According to PBEsol, the point defect V_P^0 in CeNi2P2 (I4/mmm, No. 139) (supercell size: 25 atoms, reference: pure elements) has a formation enthalpy of 2.76 eV.